{"formula": "TiSn3S6Se2", "sg": "No. 12", "case": "at the lattice parameters of HfSn3S6Se2", "xc": "r2SCAN meta-GGA", "mean nearest-neighbor separation [Å]": 2.548, "average distance from the Ti site to its 6 nearest neighbors [Å]": 2.534}